Computed values

## a-Si:H with 10 at.% H (H$_{12}$Si$_{108}$ model), reaction Si-Si + HCl → Si-Cl + H-Si of one molecule with one Si-Si bond, at one 2.33 Å bond picked for a low transition state, with the attacked Si bonded to 4 Si, and the leaving Si to 4 Si at angles of 89°, 111° and 134° to the bond, with the molecule beside it, before it reacts
r2SCAN+rVV10 results
remark: a learned potential made the glass
Bader atomic charge Q of the attacked silicon centre: 0.01 e
leaving Si Bader charge: 0.05 e
AIM charge on the chlorine atom from the reactant molecule: -0.34 e
QTAIM charge of the transferred H atom: 0.28 e

## hydrogenated amorphous silicon carbide (SiC:H) with 42% H (modelled as Si40C44H60), reaction Si-Si + CH3OH → Si-OCH3 + H-Si of one molecule with one Si-Si bond, at one 2.39 Å bond picked for a low transition state, with the attacked Si bonded to 2 C and 2 Si, and the leaving Si to 1 H, 2 C and 1 Si at angles of 98°, 116° and 116° to the bond, in the product
r2SCAN+rVV10 results
remark: the glass is a bond-switching model
Bader atomic charge Q of the attacked silicon centre: 2.31 e
leaving Si Bader charge: 2.72 e
AIM charge on the oxygen atom from the reactant molecule: -1.40 e
QTAIM charge of the transferred H atom: -0.67 e